DFT results

Calculations on GaAlB2Sb4 [No. 8] with PET-MAD-S 1.6 (machine-learned potential) yield a compression modulus of 71 GPa.

With PBEsol+D3, we obtain for KGeAs [No. 156] a compression modulus of 36 GPa.

With PET-MAD-S 1.6 (machine-learned potential), we obtain for Au2Cu3In [No. 189] a compression modulus of 119 GPa.

Calculations on LuAl2GaN4 [No. 25] with PBEsol yield a compression modulus of 172 GPa.

Calculations on Ti4ZrV3Ge4 [I-42m] with PBEsol yield a compression modulus of 150 GPa.

Calculations on magnesium fluosilicate [No. 225] with HSE06 yield a compression modulus of 94 GPa.

Calculations on RbYIn2I6 [No. 146] with r2SCAN yield a compression modulus of 11 GPa.

Calculations on LaAgIn3 [No. 107] with BEEF-vdW yield a compression modulus of 50 GPa.

Calculations on TiPtAl2 [No. 225] with PET-OMat-S (machine-learned potential) yield a compression modulus of 137 GPa.

With rVV10, we obtain for CaMnBr4Cl2 [C2] a compression modulus of 18 GPa.

With PET-OMAD-S (machine-learned potential), we obtain for LaAgPt2Zn2 [Cccm] a compression modulus of 126 GPa.

Calculations on Cu2CdSiSe4 [No. 121] with PET-OMat-S+D3(BJ) (machine-learned potential) yield a compression modulus of 68 GPa.

With PBEsol, we obtain for Al8Si [No. 139] a compression modulus of 83 GPa.

With MACE-MPA-0 (machine-learned potential), we obtain for Ba4SeS2Te [Pmmm] a compression modulus of 40 GPa.

With r2SCAN, we obtain for YZr3N4 [No. 221] a compression modulus of 238 GPa.

With HISS, we obtain for MgIrGa [No. 107] a compression modulus of 129 GPa.